First-principles data

1. Ti2AlN in P63/mmc, vacancy-mediated Cu diffusion, occupying the Al lattice site, associated with a missing Al atom: PBEsol on r²SCAN geometries (remark: the same calculation in r2SCAN missed its lab check; diffusion in real samples may be far faster) diffusion activation energy at the equilibrium vacancy concentration, bulk Al reference 4.03 eV
2. non-crystalline Hf2Si2O5N2, reaction Hf-N + H2O → Hf-OH + H-N of one molecule with one Hf-N bond, attack on Hf bonded to 5 O and 2 N at one representative 2.08 Å bond, leaving N bonded to 1 Si and 2 Hf, its other bonds at 106° and 122° to the attacked one: r²SCAN+rVV10 (remark: barely checked against measurements; a learned potential made the glass; other bonds change too; probably about 0.2 eV too low, to judge by coupled cluster on molecules; the search is unsure in glasses with a metal; the attacked bond doesn't fully break) barrier height ΔE‡ relative to the infinitely separated molecule and glass 0.78 eV
3. MoCl5/SiH4 thermal ALD process for Mo on Mo(321), doses: 10 Pa for 2 s then 100 Pa for 10 s, with 5 s purges: a mean-field microkinetic model on RPBE//rev-vdW-DF2 (worse than guessing on published processes) (remark: this model missed its lab check; every site acts as a step edge in the model; some by-products' volatility is assumed; near this end, etching may be this functional's error) ALD process window, max. temperature (50–400 °C scanned) 325 °C
4. amorphous InGaZnO4 (cooled at 270 K/ps), O atom (bonded to 1 In, 1 Ga and 2 Zn; 2.78 Å from the defect) at an O vacancy (charge 0; the missing O was bonded to 1 In and 2 Ga; nearest metals Ga at 1.7 Å, In at 2.0 Å, Ga at 2.1 Å, Ga at 3.0 Å and Zn at 3.3 Å): r2SCAN (remark: not checked against measurements; a learned potential made the glass; with the core hole its sign may differ) initial-state O 1s core-level binding energy shift relative to the O average in the defect-free film 0.24 eV, initial-state oxygen 1s core-electron binding energy minus that of the same atom without the defect -0.28 eV
5. amorphous 5:1:6 indium-gallium-zinc oxide, O atom (bonded to 1 In and 3 Zn at 1.96 to 2.10 Å), no defects, quench #1: LAK on r²SCAN geometries (remark: such values missed their lab check; a learned potential made the glass) C_Q (e²qQ/h) of ¹⁷O 3.95 MHz
6. gaseous (3-dimethylaminopropyl)dimethylindium (InMe2(dmp)), C atom (bonded to 2 H and 2 C), isolated molecular species: r²SCAN on r²SCAN+rVV10 geometries Bader effective charge of carbon in the ground state 0.09 e, final-state Bader charge of C, including the core-hole charge -1.07 e
7. the gas-phase dissociative ionization e⁻ + Y(OMe) → Y + OCH3⁺ (rearranged) + 2 e⁻: ωB97M-V//ωB97X-D3(BJ) (remark: not checked against measurements; an atom's spin-orbit lowering may be too small) thermochemical reaction threshold ΔE(0 K) 12.24 eV
8. TiSi2 in Cmcm, Ti randomly substituted for Si, Si-site fraction 5%, overall site fraction 3.0/100: r²SCAN on PBEsol geometries DOS at E_F 0.30 states/(eV atom)